Compound & Symmetry & Method & Remark & Result \\
\hline
SrMg2SbBi & P3m1 & LDA & - & harmonic average of the effective mass of holes over crystal directions 0.168 m₀; Hill-averaged shear modulus G_H 27.18 GPa; polycrystalline Young's modulus (Hill) 67.07 GPa; elastic stiffness c11 80.76 GPa; elastic stiffness c12 26.65 GPa \\
Ti3N4 (titanium(IV) nitride) & C2/m & optB86b-vdW & - & harmonic average of the effective mass of holes over crystal directions 0.501 m₀ \\
RbMgAgTe2 & I-4m2 & PBEsol & doubtful & harmonic average of the effective mass of holes over crystal directions 0.877 m₀ \\
ordered Ba0.8Ca0.2Te & R-3m & PBEsol & - & harmonic average of the effective mass of holes over crystal directions 0.417 m₀; Hill-averaged shear modulus G_H 18.56 GPa; polycrystalline Young's modulus (Hill) 47.00 GPa; elastic stiffness c11 56.04 GPa; elastic stiffness c12 18.31 GPa \\
AgMgZnGaS4 & I-4 & vdW-DF3-opt2 & - & harmonic average of the effective mass of holes over crystal directions 0.565 m₀; mixing energy relative to AgZn2GaS4 and AgMg2GaS4 in the I-42m structure 0.618 meV per atom \\
MgHfGeO5 & Cmc21 & r2SCAN & doubtful & harmonic average of the effective mass of holes over crystal directions 2.816 m₀ \\
LiScTe2 & P-3m1 & TASK & - & harmonic average of the effective mass of holes over crystal directions 0.311 m₀ \\
Al2CO (aluminum monoxycarbide) & I-42d & LDA & - & harmonic average of the effective mass of holes over crystal directions 1.292 m₀; relative energy E_rel (reference: P-4m2 structure) 0.08 meV per atom \\